PBEsol+D3 run on Bi4AuAg3Cs8 (C2/m, no. 12) finished: energy of mixing from Cs2AuBi and Cs2AgBi in the Cmcm structure = 0.540 meV/atom